Calculated properties

## Al2Ga4As3P3 (space group P1)
MS2 results
remark: doubtful: it includes the strain energy of another functional's geometry
excess enthalpy over a mechanical mixture of Cc Ga2AlP3 and Cc Ga2AlAs3: 9.321 meV per atom